Relaxed structures from a DFT study of Ga on Si's site at the Si core of the 90° Shockley partial in SiC (F-43m)

They can include metastable forms and reference structures, such as a clean host or a free molecule. Learned potentials proposed many of the starting structures, and made any amorphous part.

The defect in the dipole's cell (C288GaSi287, charge -1), relaxed in r2SCAN:
576
Lattice="15.0888 -15.1411 0.0158 16.9147 15.1411 -0.0209 0 0 12.3218" pbc="T T T"
Si 17.455 -12.285 0.011
C 12.055 -10.416 0.01
Si 13.837 -9.778 0.01
C 8.445 -7.878 0.017
C 13.826 -7.885 0.007
Si 15.609 -7.254 0.006
C 15.649 -5.364 0.005
C 20.929 -5.38 0.006
Si 22.701 -4.787 0.022
Si 6.591 -4.672 0.013
Si 17.434 -4.733 0.003
C 22.754 -2.9 0.024
C 27.843 -2.918 0.007
C 6.421 -2.821 0.012
C 12.208 -2.826 0.001
C 17.544 -2.844 0.001
Si 2.868 -2.196 0.012
Si 14.035 -2.201 0.003
C 2.607 -0.307 0.032
C 14.297 -0.316 0.003
Si 0.807 0.321 0.004
Si 6.035 0.381 0.013
C 16.278 2.21 -0.002
C 27.267 2.158 0.006
Si 18.078 2.842 -0.006
Si 29.043 2.83 -0.006
Si 12.818 2.891 -0.001
C 18.152 4.732 0.001
C 23.55 4.685 0.029
C 12.865 4.761 0.005
Si 25.352 5.338 0.005
Si 14.627 5.374 0.002
Si 19.948 5.355 0.005
C 9.339 7.242 -0.003
C 19.963 7.249 0.003
C 14.634 7.253 0.006
Si 11.103 7.85 0.019
Si 16.399 7.886 0
Si 21.753 7.89 0.007
C 11.081 9.714 0.047
C 16.359 9.773 -0.004
C 21.722 9.779 -0.003
Si 12.826 10.354 0.005
Si 18.125 10.409 -0.007
C 18.021 12.298 -0.014
Si 14.469 12.907 -0.017
Si 10.903 0.484 0.137
Si 23.544 2.76 0.065
Si 24.524 -2.324 0.17
C 25.056 -0.5 0.606
Si 8.792 0.505 1.153
C 26.59 -0.494 1.316
C 13.05 -12.936 1.547
C 14.738 -10.407 1.549
C 20.027 -10.36 1.532
Si 16.506 -9.771 1.547
C 11.133 -7.889 1.548
C 16.492 -7.885 1.545
C 21.775 -7.88 1.537
Si 12.932 -7.254 1.548
Si 23.546 -7.295 1.549
Si 18.262 -7.25 1.544
C 12.973 -5.355 1.549
C 18.295 -5.368 1.543
C 7.556 -5.288 1.547
Si 20.068 -4.753 1.545
Si 9.391 -4.657 1.523
Si 14.775 -4.729 1.547
C 20.153 -2.868 1.539
C 9.502 -2.778 1.535
C 14.888 -2.837 1.549
Si 11.345 -2.174 1.543
Si 16.699 -2.205 1.539
C 22.173 -0.381 1.489
C 16.939 -0.318 1.526
Si 18.762 0.311 1.498
Si 30.171 0.311 1.512
C 3.254 2.231 1.534
C 13.646 2.217 1.54
C 18.961 2.2 1.528
C 8.449 2.329 1.47
Si 15.422 2.847 1.54
Si 20.795 2.807 1.534
Si 4.976 2.91 1.515
Si 10.197 2.943 1.523
C 15.494 4.735 1.542
C 20.847 4.711 1.543
C 26.244 4.668 1.539
C 10.22 4.795 1.537
Si 6.695 5.402 1.506
Si 11.987 5.378 1.544
Si 17.273 5.367 1.541
C 17.288 7.258 1.541
C 22.669 7.255 1.55
Si 13.746 7.871 1.547
Si 19.07 7.891 1.54
C 13.712 9.748 1.549
C 19.035 9.786 1.537
Si 15.461 10.394 1.537
Si 20.818 10.434 1.534
C 15.366 12.279 1.525
Si 17.105 12.929 1.525
C 16.882 14.821 1.519
Si 14.813 -12.296 1.55
Si 11.133 -9.802 1.552
Si 7.548 -7.217 1.558
C 23.543 -5.446 1.559
Si 25.292 -4.84 1.625
C 3.801 -2.811 1.565
Si 21.926 -2.272 1.553
Si 26.965 -2.33 1.555
Si 5.595 -2.149 1.558
C 5.321 -0.252 1.611
C 11.756 -0.308 1.59
Si 3.477 0.342 1.564
Si 13.495 0.322 1.559
Si 26.269 2.73 1.552
Si 22.655 5.334 1.568
C 11.988 7.242 1.556
C 25.263 -2.996 1.715
C 24.384 2.109 1.657
Si 23.921 0.234 1.869
C 9.089 -0.274 2.889
Si 8.631 -2.114 3.019
C 29.275 -0.337 3.011
Si 21.342 0.27 3.019
Si 27.4 0.265 2.964
Si 7.577 2.948 3.012
C 7.577 4.805 3.042
C 15.711 -12.927 3.089
Si 17.462 -12.287 3.092
C 12.051 -10.424 3.089
C 17.393 -10.402 3.087
Si 13.835 -9.783 3.088
Si 19.148 -9.758 3.081
C 8.444 -7.882 3.097
C 13.826 -7.889 3.087
C 19.131 -7.886 3.083
Si 15.609 -7.256 3.085
Si 20.895 -7.274 3.08
Si 10.243 -7.234 3.09
C 15.651 -5.367 3.085
C 20.905 -5.415 3.084
C 10.271 -5.323 3.084
Si 22.67 -4.846 3.091
Si 12.089 -4.708 3.092
Si 17.434 -4.734 3.083
Si 6.658 -4.628 3.089
C 22.678 -3.019 3.089
C 27.846 -2.904 3.103
C 12.194 -2.81 3.108
C 17.541 -2.847 3.08
C 6.647 -2.667 3.087
Si 2.858 -2.199 3.091
Si 14.033 -2.196 3.096
Si 19.328 -2.223 3.077
C 2.615 -0.306 3.089
C 14.3 -0.31 3.112
C 19.549 -0.334 3.056
Si 0.819 0.322 3.071
Si 10.859 0.341 3.086
Si 16.104 0.322 3.086
C 11.014 2.236 3.059
C 16.286 2.211 3.078
C 21.659 2.158 3.096
C 27.242 2.163 3.065
C 5.819 2.355 3.066
Si 18.086 2.841 3.073
Si 29.032 2.819 3.061
Si 12.787 2.851 3.075
C 12.845 4.733 3.083
C 18.159 4.735 3.078
C 23.546 4.683 3.129
Si 25.353 5.333 3.087
Si 9.341 5.397 3.072
Si 14.616 5.361 3.082
Si 19.957 5.361 3.082
C 14.627 7.243 3.085
C 9.338 7.252 3.082
C 19.977 7.265 3.08
Si 11.106 7.845 3.102
Si 16.395 7.882 3.081
Si 21.773 7.911 3.084
C 11.09 9.698 3.129
C 16.357 9.769 3.078
C 21.762 9.832 3.075
Si 12.826 10.357 3.095
Si 18.122 10.407 3.074
C 18.016 12.295 3.069
Si 14.463 12.916 3.056
Si 6.008 0.5 3.208
Si 23.533 2.761 3.185
Si 24.358 -2.348 3.267
C 23.846 -0.513 3.731
Si 8.102 0.506 4.245
C 22.306 -0.501 4.404
C 26.732 -0.381 4.548
C 8.434 2.32 4.548
C 13.036 -12.94 4.622
Si 14.807 -12.302 4.628
C 14.734 -10.412 4.629
C 20.027 -10.362 4.63
Si 11.152 -9.783 4.631
Si 16.503 -9.775 4.627
C 11.146 -7.881 4.627
C 16.49 -7.888 4.626
C 21.777 -7.879 4.621
Si 12.939 -7.251 4.627
Si 18.259 -7.254 4.622
Si 23.546 -7.285 4.637
Si 7.547 -7.226 4.637
C 12.982 -5.357 4.626
C 18.29 -5.375 4.623
C 23.544 -5.429 4.644
C 7.553 -5.298 4.633
Si 20.062 -4.766 4.622
Si 9.373 -4.662 4.625
Si 14.781 -4.731 4.625
C 20.139 -2.892 4.62
C 3.805 -2.829 4.624
C 14.899 -2.842 4.627
C 9.409 -2.733 4.632
Si 21.909 -2.328 4.611
Si 26.958 -2.273 4.632
Si 16.705 -2.205 4.622
Si 5.581 -2.145 4.623
C 16.943 -0.318 4.621
Si 3.417 0.334 4.645
Si 13.434 0.336 4.647
Si 18.743 0.316 4.603
Si 30.151 0.308 4.571
C 3.251 2.229 4.622
C 13.636 2.22 4.62
C 18.95 2.206 4.617
Si 15.421 2.845 4.617
Si 20.776 2.822 4.621
Si 26.339 2.809 4.638
Si 4.977 2.909 4.618
Si 10.191 2.897 4.596
C 15.493 4.734 4.621
C 20.84 4.722 4.627
C 26.28 4.712 4.622
C 10.214 4.766 4.608
Si 22.648 5.346 4.649
Si 6.697 5.4 4.593
Si 11.981 5.367 4.625
Si 17.274 5.365 4.619
C 11.986 7.234 4.638
C 17.289 7.256 4.62
C 22.665 7.262 4.631
Si 13.746 7.865 4.627
Si 19.07 7.888 4.62
C 13.714 9.74 4.628
C 19.036 9.781 4.614
Si 15.46 10.395 4.616
Si 20.817 10.425 4.613
C 15.365 12.285 4.604
Si 17.106 12.931 4.604
C 16.883 14.823 4.585
Si 25.3 -4.828 4.683
C 25.277 -2.975 4.74
Si 11.303 -2.158 4.653
C 5.16 -0.281 4.68
C 11.576 -0.27 4.693
C 24.557 2.142 4.742
Si 24.988 0.26 4.954
C 7.824 -0.282 5.961
Si 21.515 0.261 6.049
Si 8.328 -2.138 6.096
C 19.638 -0.337 6.102
C 29.357 -0.34 6.126
Si 27.565 0.263 6.082
C 21.691 2.159 6.138
C 5.87 2.258 6.144
Si 7.586 2.932 6.1
C 7.576 4.791 6.127
Si 9.342 5.384 6.147
C 18.028 12.299 6.146
Si 14.467 12.906 6.144
C 15.706 -12.928 6.17
Si 17.457 -12.286 6.172
C 12.056 -10.419 6.171
C 17.393 -10.398 6.168
Si 13.838 -9.781 6.17
Si 19.146 -9.742 6.161
C 8.445 -7.879 6.178
C 13.828 -7.887 6.168
C 19.137 -7.868 6.163
Si 15.611 -7.256 6.167
Si 20.906 -7.253 6.161
Si 10.246 -7.24 6.166
C 15.652 -5.366 6.166
C 20.928 -5.38 6.166
C 10.279 -5.33 6.153
Si 22.701 -4.787 6.183
Si 6.605 -4.69 6.173
Si 12.097 -4.717 6.163
Si 17.436 -4.733 6.164
C 22.754 -2.9 6.184
C 27.842 -2.918 6.168
C 6.526 -2.8 6.168
C 12.206 -2.826 6.162
C 17.548 -2.844 6.161
Si 2.876 -2.195 6.173
Si 14.041 -2.2 6.163
Si 19.342 -2.22 6.153
C 2.611 -0.308 6.192
C 14.297 -0.315 6.164
Si 0.808 0.32 6.165
Si 16.094 0.322 6.152
Si 6.049 0.36 6.176
C 16.279 2.211 6.159
C 27.266 2.157 6.166
C 11.069 2.345 6.153
Si 18.079 2.843 6.155
Si 23.544 2.76 6.226
Si 29.043 2.828 6.155
Si 12.822 2.895 6.16
C 18.154 4.734 6.162
C 23.55 4.685 6.19
C 12.866 4.763 6.166
Si 25.353 5.336 6.166
Si 14.628 5.376 6.163
Si 19.951 5.358 6.166
C 9.339 7.241 6.157
C 14.635 7.254 6.167
C 19.967 7.255 6.163
Si 11.103 7.849 6.18
Si 16.4 7.888 6.161
Si 21.758 7.893 6.168
C 11.08 9.713 6.208
C 16.362 9.774 6.157
C 21.732 9.792 6.158
Si 12.826 10.353 6.166
Si 18.128 10.41 6.154
Si 24.523 -2.324 6.331
Si 10.911 0.497 6.299
C 25.056 -0.5 6.767
Si 8.81 0.502 7.333
C 26.589 -0.494 7.477
C 9.416 -2.728 7.602
C 8.445 2.32 7.625
C 13.05 -12.937 7.708
Si 14.813 -12.297 7.711
C 14.738 -10.408 7.71
C 20.028 -10.364 7.689
Si 11.134 -9.805 7.712
Si 16.506 -9.772 7.708
C 11.136 -7.894 7.706
C 16.493 -7.885 7.706
C 21.774 -7.879 7.697
Si 12.934 -7.256 7.708
Si 23.545 -7.295 7.71
Si 7.548 -7.224 7.722
Si 18.262 -7.25 7.704
C 12.976 -5.357 7.706
C 18.296 -5.368 7.704
C 23.542 -5.446 7.719
C 7.553 -5.293 7.71
Si 20.069 -4.753 7.706
Si 9.375 -4.658 7.671
Si 14.778 -4.731 7.706
C 20.154 -2.868 7.701
C 3.823 -2.81 7.718
C 14.894 -2.838 7.705
Si 21.927 -2.271 7.714
Si 26.964 -2.33 7.716
Si 11.346 -2.155 7.688
Si 16.703 -2.205 7.699
Si 5.616 -2.143 7.737
C 22.174 -0.381 7.65
C 16.94 -0.317 7.687
Si 3.479 0.342 7.724
Si 13.5 0.325 7.72
Si 18.763 0.312 7.659
Si 30.171 0.311 7.672
C 3.257 2.23 7.693
C 13.648 2.219 7.701
C 18.962 2.201 7.689
Si 26.269 2.73 7.713
Si 15.424 2.848 7.701
Si 20.795 2.807 7.695
Si 4.979 2.905 7.676
Si 10.197 2.943 7.686
C 15.495 4.736 7.703
C 20.847 4.712 7.704
C 26.244 4.667 7.7
C 10.218 4.794 7.699
Si 22.655 5.334 7.729
Si 6.694 5.404 7.666
Si 11.987 5.378 7.705
Si 17.274 5.369 7.702
C 11.988 7.242 7.717
C 17.29 7.26 7.702
C 22.669 7.256 7.711
Si 13.746 7.871 7.708
Si 19.072 7.893 7.702
C 13.712 9.748 7.709
C 19.04 9.788 7.697
Si 15.461 10.394 7.697
Si 20.823 10.435 7.699
C 15.366 12.28 7.684
Si 17.105 12.93 7.684
C 16.882 14.821 7.678
Si 25.291 -4.84 7.786
C 5.331 -0.254 7.772
C 11.758 -0.3 7.75
C 24.384 2.109 7.818
C 25.263 -2.996 7.876
Si 23.921 0.234 8.03
C 9.088 -0.271 9.061
Si 27.4 0.265 9.125
C 15.711 -12.927 9.249
C 12.051 -10.424 9.25
C 17.393 -10.401 9.247
Si 13.835 -9.783 9.249
Si 19.148 -9.758 9.24
C 13.826 -7.889 9.247
C 19.131 -7.885 9.242
Si 15.609 -7.256 9.246
Si 20.895 -7.273 9.24
Si 10.243 -7.233 9.241
C 15.651 -5.367 9.245
C 20.905 -5.415 9.245
C 10.27 -5.32 9.223
Si 12.089 -4.707 9.244
Si 17.434 -4.734 9.244
C 12.196 -2.81 9.246
C 17.541 -2.847 9.241
Si 2.859 -2.198 9.249
Si 14.035 -2.196 9.246
Si 19.329 -2.223 9.238
Si 8.63 -2.111 9.192
C 2.614 -0.306 9.245
C 19.549 -0.334 9.217
C 29.275 -0.337 9.172
Si 0.819 0.322 9.23
Si 16.105 0.322 9.246
Si 21.342 0.27 9.18
C 11.014 2.237 9.22
C 16.286 2.211 9.239
C 27.242 2.164 9.226
C 5.816 2.359 9.228
Si 18.086 2.841 9.234
Si 29.032 2.819 9.222
Si 12.787 2.851 9.237
Si 7.573 2.952 9.172
C 12.846 4.734 9.244
C 18.159 4.735 9.239
C 7.575 4.809 9.199
Si 25.353 5.333 9.249
Si 9.34 5.398 9.234
Si 14.617 5.361 9.243
Si 19.957 5.361 9.244
C 14.628 7.243 9.246
C 9.337 7.253 9.243
C 19.977 7.266 9.242
Si 16.395 7.882 9.242
Si 21.773 7.912 9.248
C 16.357 9.769 9.237
C 21.763 9.832 9.239
Si 18.122 10.407 9.235
C 18.017 12.296 9.223
Si 14.463 12.916 9.217
Si 17.462 -12.287 9.253
C 8.444 -7.882 9.258
Si 22.67 -4.846 9.253
Si 6.658 -4.626 9.261
C 22.678 -3.019 9.25
C 27.846 -2.904 9.263
C 6.648 -2.667 9.261
C 14.302 -0.31 9.271
Si 10.861 0.342 9.256
C 21.659 2.158 9.257
Si 23.533 2.761 9.347
C 23.546 4.683 9.29
Si 11.106 7.845 9.263
C 11.09 9.698 9.29
Si 12.826 10.357 9.255
Si 24.358 -2.348 9.428
Si 6.009 0.504 9.376
C 23.846 -0.513 9.892
Si 8.095 0.524 10.42
C 22.306 -0.502 10.565
C 9.489 -2.775 10.703
C 26.732 -0.381 10.709
Si 30.151 0.308 10.732
C 8.434 2.341 10.698
C 16.884 14.824 10.744
C 13.036 -12.94 10.783
Si 14.807 -12.301 10.789
C 14.734 -10.411 10.79
C 20.025 -10.356 10.789
Si 11.151 -9.78 10.791
Si 16.504 -9.775 10.788
C 11.144 -7.876 10.784
C 16.49 -7.888 10.787
C 21.777 -7.878 10.781
Si 18.259 -7.254 10.783
Si 23.546 -7.284 10.798
Si 7.547 -7.218 10.8
Si 12.937 -7.248 10.786
C 12.979 -5.355 10.782
C 18.29 -5.375 10.785
C 23.545 -5.429 10.805
C 7.555 -5.291 10.797
Si 20.062 -4.766 10.784
Si 25.301 -4.828 10.845
Si 9.385 -4.654 10.774
Si 14.778 -4.73 10.785
C 20.139 -2.892 10.782
C 3.786 -2.829 10.778
C 14.894 -2.842 10.784
Si 21.908 -2.328 10.772
Si 26.959 -2.273 10.793
Si 11.306 -2.173 10.797
Si 16.701 -2.205 10.782
Si 5.563 -2.148 10.804
C 5.15 -0.275 10.838
C 16.942 -0.319 10.782
Si 3.413 0.335 10.805
Si 13.433 0.333 10.808
Si 18.743 0.315 10.764
C 3.247 2.232 10.782
C 13.636 2.218 10.781
C 18.949 2.205 10.778
Si 15.42 2.844 10.778
Si 20.775 2.822 10.782
Si 26.339 2.81 10.799
Si 4.972 2.916 10.78
Si 10.189 2.9 10.757
C 15.492 4.733 10.782
C 20.84 4.721 10.788
C 26.28 4.713 10.783
C 10.215 4.769 10.769
Si 22.649 5.346 10.81
Si 6.696 5.401 10.753
Si 11.982 5.368 10.787
Si 17.273 5.364 10.78
C 11.986 7.235 10.799
C 17.287 7.254 10.781
C 22.666 7.262 10.792
Si 13.746 7.865 10.788
Si 19.069 7.887 10.782
C 13.714 9.74 10.788
C 19.032 9.779 10.775
Si 15.46 10.395 10.777
Si 20.813 10.425 10.778
C 15.365 12.285 10.763
Si 17.106 12.931 10.762
C 25.278 -2.975 10.901
C 11.582 -0.277 10.852
C 24.557 2.143 10.903
Si 24.988 0.26 11.115
C 7.78 -0.185 12.116
Si 21.514 0.261 12.21
Si 27.566 0.264 12.243
C 15.705 -12.927 12.332
C 17.393 -10.397 12.329
Si 19.146 -9.741 12.323
C 19.136 -7.867 12.324
Si 20.906 -7.254 12.322
Si 10.245 -7.235 12.326
C 10.281 -5.332 12.313
Si 12.094 -4.715 12.324
Si 19.339 -2.22 12.314
Ga 8.341 -2.147 12.262
C 19.637 -0.337 12.263
C 29.358 -0.34 12.287
Si 16.092 0.321 12.313
C 21.691 2.159 12.299
C 5.857 2.277 12.305
C 11.067 2.338 12.313
Si 7.583 2.931 12.262
C 7.576 4.793 12.288
Si 9.342 5.385 12.308
